Computed values

Na3Tl3OsO8 (space group C2/m) by HSE06 => calculated direct gap Eg^dir 0.98 eV
CuFeCr₄Se₈ (space group F4̄3m, #216) by HSE06 => calculated direct gap Eg^dir 1.22 eV
NaErP4O12 (space group P21/c) by HSE06 (remark: 4f levels left out) => calculated direct gap Eg^dir 7.69 eV
Mg₂NbVO₆ (space group R3, #146) by r2SCAN+U => calculated direct gap Eg^dir 1.54 eV
K₂MgHf₂Se₆ (space group C2/m, #12) by HSE06 => calculated direct gap Eg^dir 2.66 eV, calculated band gap including spin-orbit coupling 1.93 eV, calculated lowest direct bandgap including spin-orbit interaction 2.54 eV
NaBaB5O9 (space group P21/c) by HSE06 => calculated direct gap Eg^dir 6.74 eV, calculated band gap including spin-orbit coupling 6.73 eV
K₂NdIO₆ (space group Fm3̄m, #225) by HSE06 (remark: 4f levels left out) => calculated direct gap Eg^dir 4.26 eV, calculated band gap including spin-orbit coupling 4.23 eV, calculated lowest direct bandgap including spin-orbit interaction 4.26 eV
Cs2C2O4 (space group P21/c) by HSE06 => calculated direct gap Eg^dir 5.94 eV, calculated band gap including spin-orbit coupling 5.91 eV
C22H36MnN6O12 (space group P-1) by HSE06 => calculated direct gap Eg^dir 3.37 eV
K-jarosite (KFe₃(SO₄)₂(OH)₆) by HSE06 => calculated direct gap Eg^dir 3.49 eV
C₆H₄CdNO₅P (space group P2₁/c, #14) by r2SCAN+rVV10 => calculated direct gap Eg^dir 2.76 eV
Tl₃La₂NpTe₆ (space group C2/m, #12) by HSE06 => calculated direct gap Eg^dir 1.32 eV
CaCr₆S₈ (space group R3̄, #148) by HSE06 => calculated direct gap Eg^dir 0.70 eV
Ca₂PtO₄ (space group Pbam, #55) by HSE06 => calculated direct gap Eg^dir 3.16 eV, calculated band gap including spin-orbit coupling 2.86 eV, calculated lowest direct bandgap including spin-orbit interaction 3.18 eV
Ce₃CmZr₄O₁₄ (space group R3̄m, #166) by HSE06 => calculated direct gap Eg^dir 3.08 eV
KCuTiS₃ (space group P2₁/m, #11) by HSE06 => calculated direct gap Eg^dir 1.02 eV, calculated band gap including spin-orbit coupling 0.93 eV
Sr₃SnS₄ (space group I4/mmm, #139) by HSE06 => calculated direct gap Eg^dir 1.46 eV, calculated band gap including spin-orbit coupling 1.31 eV, calculated lowest direct bandgap including spin-orbit interaction 1.34 eV
C12H8CoN2O6 (space group C2/c) by HSE06 => calculated direct gap Eg^dir 2.57 eV
Yb₂Mn₂O₇ pyrochlore by HSE06 => calculated direct gap Eg^dir 2.72 eV
Mg2GeO4 (space group Pnma) by HSE06 => calculated direct gap Eg^dir 5.47 eV, calculated band gap including spin-orbit coupling 5.47 eV [experimental value: Mg2GeO4 (spinel, Fd-3m): optical gap 5.1 eV (film, spectroscopic ellipsometry)]
LaFe₁₂O₁₉ (space group Cmcm, #63) by HSE06 => calculated direct gap Eg^dir 0.67 eV
K₂CuCr₂O₈·2H₂O (space group P1̄, #2) by HSE06 => calculated direct gap Eg^dir 3.81 eV
NaCu2PaCl8 (space group P-1) by HSE06 => calculated direct gap Eg^dir 1.93 eV, calculated band gap including spin-orbit coupling 1.73 eV, calculated lowest direct bandgap including spin-orbit interaction 1.74 eV
C₇H₄OCl₂ (space group P2₁, #4) by HSE06 => calculated direct gap Eg^dir 3.62 eV, calculated band gap including spin-orbit coupling 3.58 eV
CoF₂·2H₂O (space group P1̄, #2) by HSE06 => calculated direct gap Eg^dir 5.13 eV
Na4IrO5 (space group I4) by HSE06 => calculated direct gap Eg^dir 2.08 eV
C22H10Br2F4 (space group P-1) by HSE06 => calculated direct gap Eg^dir 3.19 eV, calculated band gap including spin-orbit coupling 3.19 eV
CdSbS₂Br (space group C2/m, #12) by HSE06 => calculated direct gap Eg^dir 2.33 eV, calculated band gap including spin-orbit coupling 2.26 eV, calculated lowest direct bandgap including spin-orbit interaction 2.28 eV
Li₂YbGeO₂S₂ (space group C2, #5) by HSE06 => calculated direct gap Eg^dir 2.36 eV, calculated band gap including spin-orbit coupling 1.72 eV, calculated lowest direct bandgap including spin-orbit interaction 1.76 eV
LiAc₂SbO₆ (space group C2/m, #12) by r2SCAN => calculated direct gap Eg^dir 5.02 eV, calculated band gap including spin-orbit coupling 4.69 eV
C₁₉H₁₂O₂S₂ (space group C2/c, #15) by HSE06 => calculated direct gap Eg^dir 3.44 eV, calculated band gap including spin-orbit coupling 3.40 eV
AuPS₂ (space group Cm, #8) by HSE06 => calculated direct gap Eg^dir 1.22 eV, calculated band gap including spin-orbit coupling 0.97 eV, calculated lowest direct bandgap including spin-orbit interaction 1.20 eV